Ti diffusion along the coincidence interface of Cu(111) with N-terminated WC-type TaN(0001), matched at 4:3 surface cells, rotated by 30°, TaN strained by -0.6% and -0.6% by PBEsol (remark: the same calculation in r2SCAN missed its lab check; an idealized interface) => excess energy of Ti on a substitutional site over the most favorable Ti configuration there 0.00 eV, energy of substitutional Ti paired with an Cu-site vacancy, relative to the lowest-energy Ti state there 0.24 eV